Computed values

Calculations on one Al atom on defect-free freestanding single-layer InSe with RPBE on r2SCAN+rVV10 geometries (remark: the same calculation in r2SCAN+rVV10 missed its lab check; may not be converged) yield an E_ads at the most favorable site, referenced to the isolated atom, positive for binding of 0.90 eV and an E_TS − E_free atom for penetration through the sheet of 0.05 eV.
With G₀W₀@r2SCAN + r2SCAN relaxation energies, we obtain for a Pd atom occupying a Si lattice site in β-trisilicon tetranitride (P63/m) (remark: less sure for a partly filled d or f shell; an unsure finite-size correction; the host's gap may be too narrow; not converged with the cell's size; not checked against measurements) a (3−/4−) thermodynamic transition level above the valence band edge of 4.87 eV.